Computed values

SrAl2ZrO6 (P4/mmm) by PW91 => me* 0.62 mₑ